Calculations on rhombohedral BiAlO₃ in R3c, #161 (gap: HSE06, wavelength: 589, thickness: 500) with r2SCAN with spin-orbit coupling, by independent particles and with the shift to HSE06's gap, at long wavelengths yield a zero-frequency IPA refractive index n(0) including spin–orbit interaction of 2.37 and a static birefringence Δn (IPA, with SOC) of 0.064.